Simulation summary

| compound | symmetry | method | result |
|---|---|---|---|
| BaGeSb | P-6m2, no. 187 | r2SCAN+rVV10 | bare conduction-electron plasma energy E_p 4.45 eV; minimum Drude plasma frequency over polarization directions 3.60 eV; lowest volume plasmon energy E_p 10.94 eV; total solar absorptance of an opaque surface 53 %; luminous transmittance of a 10 nm thick film 31 %; hyperbolic window width 0.00 eV |
| KLiSe2 | I-42d, no. 122 | r2SCAN+rVV10 | bare conduction-electron plasma energy E_p 3.56 eV; minimum Drude plasma frequency over polarization directions 0.03 eV; lowest volume plasmon energy E_p 2.19 eV; above-plasmon transparency window width 0.52 eV; total solar absorptance of an opaque surface 53 %; luminous transmittance of a 10 nm thick film 96 % |
| Ca2Pt2Cd | Immm, no. 71 | r²SCAN | bare conduction-electron plasma energy E_p 5.05 eV; minimum Drude plasma frequency over polarization directions 4.22 eV; lowest volume plasmon energy E_p 10.22 eV; total solar absorptance of an opaque surface 45 %; luminous transmittance of a 10 nm thick film 35 %; hyperbolic window width 0.00 eV |
| Ta14AuS2 | R-3 | r²SCAN | bare conduction-electron plasma energy E_p 2.06 eV; minimum Drude plasma frequency over polarization directions 1.97 eV; lowest volume plasmon energy E_p 22.15 eV; total solar absorptance of an opaque surface 41 %; luminous transmittance of a 10 nm thick film 18 %; hyperbolic window width 0.00 eV |